Calculated properties

PBEsol gives the (100) surface plane of Ba2InO3Cl [P4/nmm] (thickness t = 8.4 Å) an ionisation energy of 4.83 eV.

HSE06 gives the (10-10) surface plane of Rb2LiTiCl6 [P-3m1] (thickness t = 18.1 Å) an ionisation energy of 5.26 eV.

r²SCAN+rVV10 predicts that the (11-20) surface of BaCoF6 [R-3m] (7.3 Å film) has an ionisation energy of 8.87 eV.

PBEsol predicts that a slab cut parallel to the (010) plane of BaMgF4 (barium magnesium tetrafluoride) (~7 Å thick) has an ionisation energy of 8.28 eV.

r2SCAN predicts that the (11-20) surface plane of SrMnTeO6 [P312] (thickness t = 7.6 Å) has an ionisation energy of 6.22 eV.

N12 predicts that the (001) surface plane of HfFeGe [P4/nmm] (thickness t = 6.2 Å) has an ionisation energy of 3.06 eV.

vdW-DF3-opt1 gives a sheet of In2Ga6Se7S [Cm] (2 layers) (remark: doubtful) an ionisation energy of 5.70 eV.

PBEsol predicts that the (10-11) surface plane of CaZn2Sb2 [P-3m1] (thickness t = 10.2 Å) has an ionisation energy of 4.04 eV.

PBEsol predicts that neutral V_Se (site 1 of 4) in a sheet of Mo3S2Se4 (27-atom simulation cell) (remark: doubtful) has an ionisation energy of 5.41 eV.

PBEsol gives the (010) surface plane of MgCd2Te3 [Cc] (thickness t = 6.9 Å) an ionisation energy of 5.35 eV.

PBEsol gives the (11-20) surface of AlB3N4 [R3m] (4.0 Å film) an ionisation energy of 5.32 eV.

PBEsol gives the (100) surface of Cd2SnGeAs4 [I-42m] (11.8 Å film) an ionisation energy of 4.98 eV.